DFT results

We ran a learned potential, quasi-harmonic to first order, on a structure that the potential relaxed and DFT didn't on trigonal ZnNiP$_{2}$ (space group P-3m1) and found that its α$_{L}$ (directional avg., 300 K, ML potential) is 15.1 ppm/K, its Grüneisen parameter γ at 300 K (MLIP) is 2.01, its α$_{V}$ K$_{T}$ (300 K, ML potential) is 5.27 MPa/K, its α$_{a}$(300 K) from a machine-learned interatomic potential is 9.8 ppm/K, its coefficient of thermal expansion in the b direction at 300 K calculated with a machine learning interatomic potential is 9.8 ppm/K and its α$_{c}$ (300 K, MLIP) is 25.6 ppm/K.